Calculated properties

When (HF)3(NF3) (P2_1, no. 4) is calculated with r2SCAN+D3, the volumetric mass density is 1.87 g/cm³ and the energy relative to the most stable decomposition products is 9 meV per atom. When Lu3GaO6 (Cmc2_1, no. 36) is calculated with r²SCAN, the largest principal effective mass of holes is 27.11 mₑ, the splitting between the top two valence bands at the VBM is 0.10 eV, the minimum CB to CB+1 separation ΔE_min around the CBM is 1.29 eV, the smallest energy separation to the next band among states near the valence band maximum is 0.00 eV, the abs(Ec↑ − Ec↓) is 0.00 eV and the energy separation between the VBM and the opposite-spin valence band edge is 0.00 eV.